DFT results

Task: estimate the DD-PBE0 on HSE06 geometries result for C on N's site next to interstitial H in wurtzite AlN in P63mc (charge -1, spin 1/2, about Cs symmetry, nucleus: Al with 3 N at 1.90 to 1.92 Å and 1 C at 1.92 Å, 3.64 Å from the atom with the most spin) (remark: this charge is never the stable one; the isotropic part lacks core polarization).
Answer: ²⁷Al Fermi contact coupling A_iso 172 MHz and ²⁷Al anisotropic hyperfine constant b (A∥ = a + 2b) 12.1 MHz

Task: estimate the DFT (r2SCAN) result for Zr-alloyed polar Pca2₁ HfO2 with Zr on 50% of cation sites (stress-free, one quasi-random Hf16Zr16O64 cell, single domain, axis 1 the long one and 3 along the polarization as counted from fluorite) (remark: not checked against measurements).
Answer: elastic stiffness constant C11 374 GPa, elastic stiffness constant C22 403 GPa, elastic stiffness constant C33 395 GPa, elastic stiffness constant C23 130 GPa, elastic stiffness constant C13 108 GPa and elastic stiffness constant C12 143 GPa

Task: estimate the r2SCAN-D4//rev-vdW-DF2 result for solid In(OtBu)3(C2H7N) (C2H7N has SMILES CNC) (molecular crystal, space group P21/c, 4 formula units per primitive cell, hypothetical packing copied from the Ga analogue, an ordered model of a disordered crystal) (remark: the same calculation in rev-vdW-DF2 missed its lab check on differences between like compounds; the real compound may be bridged, and far less volatile).
Answer: static-lattice sublimation energy 115.4 kJ mol⁻¹, ΔH_sub(298 K) estimated as ΔE_static − 2RT 110.4 kJ mol⁻¹ and van der Waals (D4) contribution to the static-lattice sublimation energy 66.4 kJ mol⁻¹

Task: estimate the r2SCAN+rVV10 result for the reaction Ge-S + HF → Ge-F + H-S of one molecule with one Ge-S bond in amorphous GeS2 (mean over 3 typical bonds) (remark: this method missed its lab check on reaction energies; a learned potential made the glass).
Answer: reaction energy relative to the gas-phase molecule and the pristine glass (negative = exothermic) -0.07 eV

Task: estimate the rev-vdW-DF2 result for In_6 on the (101) face of α-cristobalite SiO2, single silanol number 4.9 OH/nm² (lowest form found, unreacted with the surface) (remark: the same calculation in r2SCAN+rVV10 missed its lab check).
Answer: energy per atom to break the cluster up completely into isolated adatoms on the surface 1.02 eV, detachment energy of one atom to an isolated adatom 1.62 eV, energy released per atom on forming the adsorbed cluster from free gas-phase atoms (positive if exothermic) 1.63 eV and energy cost of dividing into two surface-bound clusters with 3 and 3 atoms 2.68 eV

Task: estimate the r2SCAN+rVV10 result for the reaction Ru(tmm)(CO)3 → Ru(tmm)(CO)2* + CO* (Ru(tmm)(CO)3 = tricarbonyl(trimethylenemethane)ruthenium) at a full inhibitor layer of acetylacetone (enol) (bound by Hacac → C5H7O2* + ½ H2; 2.7 per nm²), less one molecule per cell, on clean (111) facet of Cu (1.48 nm² cell) (remark: not checked against measurements; an unconfirmed saddle; the inhibitors move aside, over an unknown barrier).
Answer: apparent barrier (transition state vs. separated reactants) -0.61 eV, barrier height measured from the adsorbed state 0.47 eV and inhibitor-induced shift in transition-state energy (inhibited minus uninhibited surface, each at its best site) 0.15 eV

Task: estimate the DFT-PBEsol result for antipolar orthorhombic (Pbca) Hf0.5Zr0.5O2 with La on 6.25% of the cation sites and compensating vacancies on 1.56% of the O sites (clamped to the polar phase's (001) plane at +2% biaxial strain, in its own lowest orientation, one quasi-random Hf15Zr15La2O63 cell) (remark: not checked against measurements).
Answer: total energy relative to the ferroelectric orthorhombic (Pca2_1) film -15.9 meV per formula unit

Task: estimate the optB88-vdW//rev-vdW-DF2 result for the cyclo[C(CHC)CCCHCH] surface species on ruthenium (0001) (remark: the same calculation in rev-vdW-DF2 missed its lab check).
Answer: formation energy referenced to gas-phase CH4 and H2 7.65 eV

Task: estimate the rev-vdW-DF2 result for Al/Ir-terminated IrAl(110): AlH(N(CH3)3)* -> AlH* + N(CH3)3* (remark: this method missed its lab check; a bond is so stretched that an adsorbate may be little more than its pieces; the saddle has no imaginary mode on a rigid slab).
Answer: activation barrier relative to the adsorbed reactant 0.84 eV

Q: What does optB88-vdW//rev-vdW-DF2 give for ZrAl3(103) in I4/mmm, #139 (outer planes as cut: Al/Al/Al/Al at depths of 0.0/0.4/0.8/1.2 Å, number 1 by rising energy of 2 such terminations, which differ deeper down, axes: 4.0 × 4.0 × 17.3 Å) (remark: not checked against measurements)?
A: The vacuum work function is 4.5 eV.
Measurements on ZrAl3 (phase not stated) find a work function of 3.31 eV (1400 K, approximate).

Q: What does DFT (r2SCAN) give for interfacial Ga at coincident Cu(111)/Ru(0001) (most stable site, one solute atom per 0.72 nm², matched at 13:12 surface cells, rotated by 16.1°, Ru strained by -2.7% and -2.7%) (remark: an idealized interface, with no sites tried inside the Ru)?
A: The distance from the Ga solute to the nearest Cu atom is 2.43 Å, the distance from the Ga solute to the nearest Ru atom is 2.54 Å, the QTAIM charge of the Ga solute is 0.31 e and the Voronoi atomic volume of segregated Ga is 12.4 Å3.

Q: What does DFT-PBEsol give for P_i diffusion in fluorite CaF2 (path: the lowest for long-range travel within one plane, charge -1) (remark: a rival form or path lies close; not checked against measurements)?
A: The minimum eigenvalue of ΔP_ij = P_ij(saddle) − ⟨P_ij(ground state)⟩, averaged over orientations, P being the elastic dipole tensor (positive for expansion) is -7.8 eV, the second-largest eigenvalue of the migration dipole tensor P_sad − ⟨P_gs⟩, ground state averaged over its orientations, positive sign for dilation is -4.8 eV and the ΔP_max, largest principal elastic dipole of the transition state after subtracting the orientation-averaged ground-state dipole (positive for dilatation of the crystal) is 10.1 eV.

Task: estimate the DFT (r2SCAN) result for β-Ga2O3 (C2/m) with substitutional Cl_O at a concentration of 1.6×10²¹ cm⁻³ (2.78% of O sites) (periodic array of neutral dopants, site beside 3 Ga (1 of them tetrahedral), at the undoped r2SCAN lattice, site symmetry m, no spin-orbit coupling) (remark: not checked against measurements).
Answer: energy shift of the top of the valence band on doping, with the cores of the host atoms lined up -0.006 eV, fraction of spectral weight preserved at the valence band edge 94 %, Cl character of the VBM 2.6 %, shift of the conduction band minimum on doping, referenced to the host atomic cores -0.010 eV, conduction-band-edge spectral weight after doping 97 % and Cl share of the CB edge 1.2 %

Task: estimate the RPBE on rescaled rev-vdW-DF2 geometries result for subsurface interstitial F under the W(110) surface (1.8 F atoms/nm², most stable site 2.15 to 4.3 Å deep) (remark: the same calculation in rev-vdW-DF2 missed its lab check on pure metals).
Answer: ΔE_abs(F) vs. HF(g) − ½ H2(g) (< 0 exothermic) 5.70 eV and E_rel with respect to F_ads 6.60 eV

Q: What does scalar-relativistic Hartree-Fock give for an isolated pair of neutral Na and Nb atoms (lowest electronic state found, relative to the separate atoms) (remark: not checked against measurements)?
A: The potential energy of interaction with the atoms 0.2 Å apart is 8539.4 eV, the potential energy of interaction with the atoms 0.25 Å apart is 5307.2 eV, the potential energy of interaction with the atoms 0.3 Å apart is 3458.5 eV, the potential energy of interaction with the atoms 0.35 Å apart is 2364.4 eV, the potential energy of interaction with the atoms 0.4 Å apart is 1688.3 eV and the potential energy of interaction with the atoms 0.45 Å apart is 1245.1 eV.

Q: What does HISS give for interstitial Cl in amorphous In-Ga-Zn-O with an In:Ga:Zn atomic ratio of 2:1:2 (mean over sites, Fermi level at the conduction band minimum, against ½Cl2) (remark: a learned potential made the glass; not checked against measurements)?
A: The energy required to form the defect in charge state -1 is -1.18 eV.

Task: estimate the HSE06 on r2SCAN geometries result for an In atom (bonded to 6 O; 3.04 Å from the defect) at interstitial H (charge -1; as H on metal; nearest metals Ga at 1.6 Å, Zn at 3.0 Å, In at 3.0 Å, Zn at 3.1 Å and Ga at 3.2 Å) in a-InGaZnO4 (cooling rate 270 K/ps) (remark: such values missed their lab check, which had only other elements; a learned potential made the glass; usually not the lowest form at this charge; includes a lasting rearrangement of the glass).
Answer: ¹¹⁵In nuclear quadrupole coupling constant (C_Q) 169 MHz

Q: What does r2SCAN+rVV10 give for a freestanding (011)-oriented Hf0.5Zr0.5O2 thin film 8 cation layers thick, cut from the ferroelectric orthorhombic Pca2_1 phase (polar axis c, Hf and Zr in alternate planes, with 4 H2O taken up on each face and 1 × (H⁺ taken off on the positive face and H⁺ added on the negative face) per 37 Å² cell) (remark: not checked against measurements)?
A: The surface stress f along the 5.25 Å cell axis (f > 0 for tension) is -0.92 N/m, the surface stress component perpendicular to the 5.25 Å axis (positive in tension) is 0.76 N/m and the magnitude of the surface shear stress along the 5.25 Å cell edge is 0.08 N/m.

Task: estimate the DFT (r2SCAN) result for an H atom (neighbours Ga at 2.18 Å (which has 4 O); nearest O at 2.46 and 2.51 Å) with the most spin in its sphere at interstitial H (charge 0; as H on metal; nearest metals Ga at 2.2 Å, Ga at 2.9 Å, In at 3.1 Å, Ga at 3.3 Å and Ga at 3.3 Å) in amorphous In-Ga oxide (In:Ga = 1:5) (remark: a learned potential made the glass; the structure isn't a minimum in HSE06; this form is never the stable one in HSE06).
Answer: A_iso(¹H) 1324 MHz, principal value of A(¹H) with the smallest magnitude 1320 MHz, principal ¹H hyperfine coupling constant of intermediate magnitude 1323 MHz and ¹H A-tensor principal value (largest by absolute value) 1330 MHz

Task: estimate the ωB97M-V//ωB97X-D3(BJ) result for the gas-phase dissociation Al(iPr) → Al + iPr (remark: not checked against measurements).
Answer: BDE(0 K) 2.61 eV

Q: What does DFT (r2SCAN) give for a Ga atom (neighbours O at 1.85, 1.85 and 1.86 Å; nearest metal Ga at 3.10 Å; 1.73 Å from the defect) with the most spin in its sphere at an O vacancy (charge +1; the missing O was bonded to 1 In, 1 Ga and 2 Zn; nearest metals Ga at 1.7 Å, Zn at 2.2 Å, In at 2.4 Å, Zn at 2.9 Å and Ga at 3.2 Å) in a-InGaZnO (In:Ga:Zn = 1:1:2) (remark: not checked against measurements; a learned potential made the glass; this method's Ga and In couplings were 30 to 70% too small in two measured radicals; the isotropic part lacks core polarization; this form is never the stable one in HSE06)?
A: The ⁶⁹Ga isotropic HFC constant is 1564 MHz, the ⁶⁹Ga hyperfine tensor eigenvalue closest to zero is 1496 MHz, the principal value of A(⁶⁹Ga) with the second-largest magnitude is 1498 MHz and the ⁶⁹Ga hyperfine coupling A_zz (largest-magnitude principal value) is 1698 MHz.

Q: What does hybrid DFT (HSE06) give for a vanadium interstitial defect in diamond cubic Si (in its lowest form at each charge) (remark: the spin is unsure)?
A: The relaxation volume (charge state +1, electron reservoir at the VBM) is 7.3 Å3, the defect relaxation volume in charge state +1 at E_F = E_CBM is 4.5 Å3, the gradient of formation energy against tensile biaxial strain, (001) plane, charge +1, p-type limit (E_F at VBM) is -56 meV/% and the formation energy change per unit tensile strain under [110] uniaxial stress, q = +1, E_F at the valence band maximum is -26 meV/%.

Q: What does B2GP-PLYP-D3(BJ)//ωB97X-D3(BJ) give for the gas-phase ion-pair dissociation e⁻ + MnOCl2 → MnOCl⁺ (rearranged) + Cl⁻ + e⁻ (remark: not checked against measurements; spin-contaminated; a ground state's spin is unsure)?
A: The thermochemical threshold E_th(0 K) is 8.66 eV.

Task: estimate the ωB97X-D3(BJ) result for gaseous GeCl3(NHtBu) (name: (tert-butylamino)trichlorogermane).
Answer: shortest center-to-ligand Ge-Cl distance 2.124 Å, max. central atom-ligand distance d(Ge-Cl) 2.136 Å, Ge–N distance 1.790 Å, min ∠Cl-Ge-Cl 105 deg, maximum Cl-Ge-Cl angle 108 deg and smallest ∠(Cl–Ge–N) 106 deg

Task: estimate the DFT (r2SCAN) result for an O atom (bonded to 3 Ga at 1.85 to 2.07 Å) in amorphous ternary oxide containing gallium and zinc in a mole ratio of 2 to 1 (defect-free, quenched sample 2) (remark: such values missed their lab check; a learned potential made the glass).
Answer: ¹⁷O quadrupolar coupling constant C_Q 3.89 MHz and electric field gradient asymmetry parameter 0.51

Task: estimate the optB88-vdW//rev-vdW-DF2 result for atomic Mo adsorbed on Mo(111) (remark: the same calculation in rev-vdW-DF2 missed its lab check).
Answer: formation energy with respect to Mo(s) 0.19 eV

Task: estimate the hybrid DFT (HSE06) result for As replacing Al (As_Al) in α-Al2O3 in R-3c, #167 (charge -3, spin 1/2, about C1 symmetry, nucleus: Al with 6 O at 1.83 to 1.98 Å, 4.56 Å from the atom with the most spin) (remark: this charge is never the stable one).
Answer: e²qQ/h of ²⁷Al -3.08 MHz, asymmetry parameter η 0.62, spin density integrated over the atom's Voronoi cell 0.006 electrons, integrated s spin density inside the atomic PAW sphere 0.002 electrons, integrated p spin density inside the atomic PAW sphere 0.002 electrons and atomic d spin population ρ_d (PAW sphere) 0.001 electrons

Task: estimate the DFT (r2SCAN) result for Al replacing N (Al_N) in MoN in Pnma, #62 (remark: not checked against measurements; the perfect host can distort, which makes this less sure).
Answer: solution energy of Al relative to bulk Al and N2 6.45 eV

Task: estimate the LAK + Boltzmann transport with a constant mean free path result for RbAu4In2 in I4/mcm, #140 (r2SCAN structure) (remark: the same calculation in r2SCAN missed its lab check; the mean Hall coefficient's sign depends on the scattering that is assumed; so anisotropic that a polycrystal's value can lie far from the mean).
Answer: normal Hall coefficient at 295 K (low field along a, negative for n-type conduction) -6.70 ×10⁻¹⁰ m³/C, ordinary weak-field Hall coefficient at 295 K with the field along the c axis (negative for electron-like carriers) 0.928 ×10⁻¹⁰ m³/C and low-field ordinary Hall constant at 295 K, averaged over field directions (positive if hole-like) -4.16 ×10⁻¹⁰ m³/C

Q: What does LAK on r2SCAN geometries give for an O atom (bonded to 3 In; 3.93 Å from the defect) at an O vacancy holding one H (charge +1; as H on metal; the missing O was bonded to 1 In, 1 Ga and 2 Zn; nearest metals Zn at 1.9 Å, Zn at 2.0 Å, Ga at 2.9 Å, Ga at 3.0 Å and In at 3.7 Å) in a-InGaZnO (In:Ga:Zn = 4:2:3) (remark: such values missed their lab check; a learned potential made the glass; includes a lasting rearrangement of the glass)?
A: The ¹⁷O quadrupolar coupling constant C_Q is 5.69 MHz.

Task: estimate the DFT (r2SCAN) result for an In atom (bonded to 5 O; 3.33 Å from the defect) at interstitial H (charge -1; as H on metal; nearest metals In at 1.8 Å, Zn at 1.9 Å, Ga at 2.7 Å, In at 2.9 Å and In at 3.3 Å) in a-InGaZnO (In:Ga:Zn = 3:1:1) (remark: not checked against measurements; a learned potential made the glass; usually not the lowest form at this charge; without the cell's charged background, about 0.2 eV higher per unit of positive charge; with the core hole its sign may differ).
Answer: initial-state chemical shift of the In 1s binding energy from its mean in the defect-free film -0.13 eV and defect-induced initial-state shift in the In 1s binding energy of the same atom 0.09 eV

Q: What does DFT (r2SCAN) give for TaN in P-6m2, #187 (WC-type structure, under a constant hydrostatic tension of 2 GPa, in tension along [2-1-10], other stresses relaxed, stress and strain counted from the hydrostatic state)?
A: The transverse strain along [0001] at 1% tensile strain is -0.1 %, the transverse strain along [0001] at 2.5% tensile strain is -0.3 %, the transverse strain along [0001] at 5% tensile strain is -0.6 %, the transverse strain along [0001] at 7.5% tensile strain is -0.8 %, the transverse strain along [0001] at 10% tensile strain is -1.1 % and the transverse strain along [0001] at 12.5% tensile strain is -1.3 %.